DFT results

| formula | symmetry | case | theory | median free path (heat carriers) [nm] | median speed (heat carriers) [km/s] | median lifetime (heat carriers) [ps] |
|---|---|---|---|---|---|---|
| MgFeGe2O6 | No. 15 | at a temperature of 600 K | r2SCAN+U | 31 | 3.5 | 7.4 |
| rubidium lutetium selenide RbLuSe2 | No. 166 | at a temperature of 300 K | r2SCAN+rVV10 | 20 | 1.7 | 11 |
| strontium nickel fluoride SrNi2F6 | No. 162 | at a temperature of 300 K | r2SCAN+U | 21 | 2.5 | 7.0 |
| InSiSe3 | P-31m | at 300 K | r2SCAN+rVV10 | 53 | 2.4 | 20 |
| TbFeO3 | Pnma | at 600 K | r2SCAN+U | 20 | 2.9 | 6.8 |
| manganese(II) tungstate (MnWO4) | No. 13 | at a temperature of 600 K | r2SCAN+U | 7.6 | 2.6 | 3.0 |
| silver gallium sulfide AgGa5S8 | No. 111 | at a temperature of 600 K | DFT-r2SCAN | 10 | 2.0 | 4.7 |
| mercury cadmium telluride Hg3CdTe4 | No. 31 | at a temperature of 300 K | r2SCAN+rVV10 | 5.4 | 1.1 | 4.1 |
| Cr2Al intermetallic | No. 139 | at a temperature of 600 K | DFT-r2SCAN | 26 | 3.6 | 8.0 |
| zinc-blende AlP | F-43m | at 600 K | DFT-r2SCAN | 75 | 4.3 | 13 |
| sodium orthotitanate (Na4TiO4) | No. 2 | at a temperature of 300 K | DFT-r2SCAN | 20 | 3.2 | 5.7 |
| La3CuGeSe7 | No. 173 | at a temperature of 300 K | r2SCAN+rVV10 | 41 | 2.1 | 20 |
| HgInPSe | No. 160 | at a temperature of 300 K | r2SCAN+rVV10 | 13 | 1.7 | 6.9 |
| YMnTeO6 | No. 15 | at a temperature of 600 K | r2SCAN+U | 15 | 3.2 | 4.3 |
| cobalt chromium tungsten oxide CoCrWO6 | No. 102 | at a temperature of 600 K | r2SCAN+U | 50 | 3.7 | 13 |
| La2SiO4Se | No. 57 | at a temperature of 300 K | DFT-r2SCAN | 7.5 | 2.0 | 4.6 |
| CaZrSi2O7 | No. 5 | at a temperature of 600 K | DFT-r2SCAN | 2.0 | 3.2 | 0.66 |
| calcium vanadium nitride Ca5VN5 | No. 57 | at a temperature of 300 K | DFT-r2SCAN | 34 | 3.8 | 7.1 |
| MgAgAs-type ErPtSb | - | at a temperature of 600 K | DFT-r2SCAN | 14 | 1.8 | 7.3 |
| kagome Fe3Sn2 | - | at a temperature of 300 K | DFT-r2SCAN | 4.8 | 1.8 | 2.6 |
| CaMgSn intermetallic | No. 129 | at a temperature of 600 K | DFT-r2SCAN | 12 | 2.3 | 5.6 |
| rhombohedral B4C | R-3m | at 600 K | DFT-r2SCAN | 75 | 7.9 | 8.4 |
| SrRuOsO6 | P312 | at 300 K | DFT-r2SCAN | 23 | 2.2 | 10 |
| barium lanthanum copper sulfide BaLaCuS3 | No. 62 | at a temperature of 600 K | r2SCAN+rVV10 | 10 | 2.0 | 5.0 |